Computed values

Zn₃Al [C2/m, monoclinic], (010) biaxial strain, ε = +1% by HISS (remark: doubtful: the k-mesh, or the interpolation on it, may be too coarse) -> strain energy 0.910 meV atom⁻¹, average of the two in-plane principal stresses (tension taken as positive) 0.477 GPa
Sr2Ga2Al2TeS7 [Cm], +2.4% uniaxial strain along [100] by DFT-r2SCAN -> strain energy 2.068 meV atom⁻¹, axial stress under uniaxial loading (tensile positive) 1.082 GPa
MgTiN₂ [R3̄m, rhombohedral], (0001) biaxial strain, ε = +3% by PET-OMAD-S (machine-learned potential) -> strain energy 26.92 meV atom⁻¹, average of the two in-plane principal stresses (tension taken as positive) 14.14 GPa
cubic perovskite CsYbCl3 [Pm-3m], +2.4% uniaxial strain along [110] by MACE-MPA-0 (machine-learned potential) -> strain energy 2.050 meV atom⁻¹, axial stress under uniaxial loading (tensile positive) 0.846 GPa
Al₂SSe₂ [Cc, monoclinic], (010) in-plane biaxial strain of +2%, no out-of-plane cell relaxation by PET-MAD-S 1.6 (machine-learned potential) -> strain energy 4.915 meV atom⁻¹, average of the two in-plane principal stresses (tension taken as positive) 1.553 GPa
MgZnS2 [P3m1], -1.2% biaxial strain in the (0001) plane by DFT-PBEsol -> strain energy 2.602 meV atom⁻¹, average of the two in-plane principal stresses (tension taken as positive) -1.459 GPa
bixbyite In2O3 [Ia-3], +2.4% biaxial strain in the (001) plane, other dimensions held by DFT-r2SCAN (remark: doubtful: two programs disagree under PBEsol) -> strain energy 16.89 meV atom⁻¹
hexagonal LiO [P6₃/mmc, hexagonal], (0001) in-plane biaxial strain of +1.6%, no out-of-plane cell relaxation by PET-OMat-S (machine-learned potential) -> strain energy 2.841 meV atom⁻¹, average of the two in-plane principal stresses (tension taken as positive) 3.324 GPa
GaAl₂N₃ [P3m1, trigonal], (0001) biaxial strain, ε = +1% by MS-PBEl -> strain energy 2.623 meV atom⁻¹, average of the two in-plane principal stresses (tension taken as positive) 4.334 GPa
SrLaPSe [R3m], +0.8% biaxial strain in the (0001) plane by DFT-r2SCAN -> strain energy 1.257 meV atom⁻¹, average of the two in-plane principal stresses (tension taken as positive) 0.844 GPa
3R-MoS₂, uniaxial strain ∥ [112̄0]: +1.5% by GFN1-xTB (tight binding) (remark: doubtful: it relaxed to a cell whose proportions differ from the given one's by over 8%) -> strain energy 1.626 meV atom⁻¹, axial stress under uniaxial loading (tensile positive) 1.929 GPa
HfGeO₄ [Cmmm, orthorhombic], (001) in-plane biaxial strain of +3%, no out-of-plane cell relaxation by WC -> strain energy 26.70 meV atom⁻¹, average of the two in-plane principal stresses (tension taken as positive) 11.75 GPa
HgZn₃STe₃ [P3m1, trigonal], (101̄0) biaxial strain, ε = +1.6% by DFT-PBEsol -> strain energy 3.582 meV atom⁻¹, average of the two in-plane principal stresses (tension taken as positive) 1.342 GPa
NaCl-type MgSe, uniaxial strain ∥ [111]: -1.5% by DFT-PBEsol -> strain energy 1.548 meV atom⁻¹, axial stress under uniaxial loading (tensile positive) -1.592 GPa
In3AlN4 [P-43m], +2% biaxial strain in the (001) plane, other dimensions held by r²SCAN+rVV10 -> strain energy 11.18 meV atom⁻¹, average of the two in-plane principal stresses (tension taken as positive) 6.275 GPa
WMo₂Cr [F4̄3m, cubic], (001) biaxial strain, ε = -1.5% by BEEF-vdW -> strain energy 12.02 meV atom⁻¹, average of the two in-plane principal stresses (tension taken as positive) -8.466 GPa
ordered ZnS₀.₅Se₀.₅ [P4̄m2, tetragonal], (001) biaxial strain, ε = +1.6% by DFT-PBEsol -> strain energy 2.746 meV atom⁻¹, average of the two in-plane principal stresses (tension taken as positive) 1.308 GPa
L10 VIr [P4/mmm], -0.5% biaxial strain in the (100) plane by MACE-MPA-0 (machine-learned potential) -> strain energy 1.185 meV atom⁻¹, average of the two in-plane principal stresses (tension taken as positive) -2.778 GPa
Zn2SnGeP4 [I-4], +2.4% shear strain between [100] and [001] by DFT (LDA) -> strain energy 2.331 meV atom⁻¹, σ_shear 1.534 GPa
BaScLiSSe₂ [Cmcm, orthorhombic], (100) in-plane biaxial strain of +2%, no out-of-plane cell relaxation by PET-MAD-S 1.6 (machine-learned potential) -> strain energy 6.899 meV atom⁻¹, average of the two in-plane principal stresses (tension taken as positive) 2.251 GPa
SnNb2O6 [C2/c], -3.6% uniaxial strain along [100] by SevenNet-0 (machine-learned potential) -> strain energy 5.729 meV atom⁻¹, axial stress under uniaxial loading (tensile positive) -3.696 GPa
Ag₂AsS₃ [Imm2, orthorhombic], (100) biaxial strain, ε = -4.5% by DFT-r2SCAN (remark: doubtful) -> strain energy 22.91 meV atom⁻¹
2H-Si₀.₅Ge₀.₅, (0001) biaxial strain, ε = -2.4% by MS1 -> strain energy 19.30 meV atom⁻¹, average of the two in-plane principal stresses (tension taken as positive) -6.165 GPa
wurtzite InN [P6₃mc, hexagonal], +3% shear, axes [11̄00] and [0001] by rev-vdW-DF2 -> strain energy 1.990 meV atom⁻¹, σ_shear 1.326 GPa
Cu₃Ni₃Sn₂ [Fmmm, orthorhombic], (100) biaxial strain, ε = -3% by PET-OMat-S (machine-learned potential) -> strain energy 10.44 meV atom⁻¹, average of the two in-plane principal stresses (tension taken as positive) -4.706 GPa
YInAl2N4 [I-4], +4.5% biaxial strain in the (001) plane, other dimensions held by DFT-PBEsol -> strain energy 52.44 meV atom⁻¹, average of the two in-plane principal stresses (tension taken as positive) 13.18 GPa
wurtzite BP [P6₃mc, hexagonal], (101̄0) biaxial strain, ε = +0.5% by r²SCAN+D3(BJ) -> strain energy 0.782 meV atom⁻¹, average of the two in-plane principal stresses (tension taken as positive) 2.345 GPa
Sn₂O₃ [P2₁/c, monoclinic], (001) biaxial strain, ε = -2.25% by DFT-PBEsol -> strain energy 9.112 meV atom⁻¹, average of the two in-plane principal stresses (tension taken as positive) -4.748 GPa
ordered Mg₀.₇₅Zn₀.₂₅O [P6̄m2, hexagonal], uniaxial strain ∥ [112̄0]: +3% by PET-OMAD-S (machine-learned potential) -> strain energy 2.432 meV atom⁻¹, axial stress under uniaxial loading (tensile positive) 2.352 GPa
Pb₃Sn₃Se₂Te₄ [C2/m, monoclinic], (010) biaxial strain, ε = -3% by DFT-PBEsol -> strain energy 16.16 meV atom⁻¹, average of the two in-plane principal stresses (tension taken as positive) -2.991 GPa
orthorhombic CaGeO₃ perovskite, uniaxial strain ∥ [001]: +1% by rigid-ion Morse (force field) -> strain energy 1.010 meV atom⁻¹, axial stress under uniaxial loading (tensile positive) 3.085 GPa
In₂Ga₂PAs₃ [R3m, rhombohedral], (101̄0) biaxial strain, ε = +3% by optPBE-vdW -> strain energy 14.71 meV atom⁻¹, average of the two in-plane principal stresses (tension taken as positive) 2.946 GPa